1. Nb-Mo-Pt-Ga compound NbMo2Pt2Ga6 (Cm, #8): DFT-r2SCAN density of states within about 0.4 eV of the Fermi energy 0.457 states/eV per atom
2. Mn-Fe-Ni compound MnFe2Ni8 (C2/m, #12), +3.6% [100] uniaxial strain, lateral dimensions fixed: DFT-r2SCAN density of states within about 0.4 eV of the Fermi energy 0.766 states/eV per atom, electron spin polarization in an energy window around E_F -60.91 %, maximum spin magnetic moment on a single atom 3.621 Bohr magnetons
3. niobium aluminum nitride (Nb3AlN2) (P63/mmc, #194): r²SCAN+SOC density of states within about 0.4 eV of the Fermi energy 0.573 states/eV per atom
4. Sc-Au-Zn-In compound Sc8Au6ZnIn (C2/m, #12): DFT-r2SCAN density of states within about 0.4 eV of the Fermi energy 0.697 states/eV per atom
5. Au6In5Bi (R32), +3% uniaxial strain along [1-100]: r²SCAN+SOC density of states within about 0.4 eV of the Fermi energy 0.359 states/eV per atom
6. strontium tantalum titanium oxide (Sr3Ta2TiO9) (P-3m1, #164), -2.4% [11-20] uniaxial strain, lateral dimensions fixed: DFT-PBEsol density of states within about 0.4 eV of the Fermi energy 0.211 states/eV per atom, elastic strain energy 7.874 meV per atom, axial stress under uniaxial loading (tensile positive) -8.021 GPa
7. zirconium titanium nitride (ZrTiN2) (C2, #5), -3% isotropic strain within the (010) plane: DFT-PBEsol density of states within about 0.4 eV of the Fermi energy 0.369 states/eV per atom, elastic strain energy 34.67 meV per atom, mean biaxial stress (tension positive) -18.45 GPa
8. Mg-Ir-Ag-In compound MgIrAgIn (P-43m, #215): DFT (LDA) density of states within about 0.4 eV of the Fermi energy 0.371 states/eV per atom
9. As2 Bi2 Ni2 Pd2 Zr3 (Pm, #6), in the Zr3Pd2Ni2Bi2Sb2 lattice: DFT-PBEsol (remark: doubtful: a control may not isolate what it is meant to, or may not be quite as described) density of states within about 0.4 eV of the Fermi energy 0.500 states/eV per atom
10. Pt3 S4 Se6 V2 (P3m1, #156): rev-vdW-DF2 density of states within about 0.4 eV of the Fermi energy 0.488 states/eV per atom, electron spin polarization in an energy window around E_F 64.69 %, maximum spin magnetic moment on a single atom 1.327 Bohr magnetons
11. Ni-Ag-Cu-Ir compound NiAg2Cu2Ir2 (P1, #1), ordered Cm structure with 46% unlike-atom pairs: DFT-r2SCAN (remark: doubtful: the average over energy may be far from the value at the Fermi level itself, and can even change the other way) density of states within about 0.4 eV of the Fermi energy 0.784 states/eV per atom
12. Pd2 Se3 Te1 (Pc, #7), -1.5% isotropic strain within the (010) plane: EV93 density of states within about 0.4 eV of the Fermi energy 0.581 states/eV per atom